Computed values

According to rVV10, cubic Pb₂SnTiS₆ (Fm3̄m, cubic) has an atomic volume of 23.8 A^3/atom.
According to PBEsol, tetragonal LiVH₄ (I4₁md, tetragonal) (remark: not the ground state) has an atomic volume of 7.9 A^3/atom.